compound & case & theory & remark & result \\
\hline
β-gallium(III) oxide & cobalt-for-gallium substitution, charge +1, spin 1/2, on the Ga site with 6 O at a mean 2.00 Å, about Cs symmetry, nucleus: Co with 6 O at 1.84 to 1.95 Å, part of the defect and with the most spin & DD-PBE0 on HSE06 geometries & transition-metal guests' couplings missed their lab check; the orbital term is left out, and may be large & isotropic HFC a$_{iso}$ for cobalt-59 -106 MHz; ⁵⁹Co anisotropic HFCC T (A$_∥$ = a$_{iso}$ + 2T) -137 MHz \\
amorphous SiO$_2$ with 4.1 OH per 100 Å² of surface & reaction O-H* + Ru(C6H6)(chd) → O-Ru(chd)(C6H6·H)* (Ru(C6H6)(chd) = (benzene)(1,3-cyclohexadiene)ruthenium), 1.45 nm² periodic slab, gas held at 10 Pa & transition-state theory on rev-vdW-DF2//r2SCAN+rVV10 & this method missed its lab check on sticking probabilities; a lower path may exist; one patch of a glass that a learned potential made; the slab has a lower form; with estimated vibrations & log10 of the rate constant from the adsorbed state in s⁻¹ at 250 °C -3.3 \\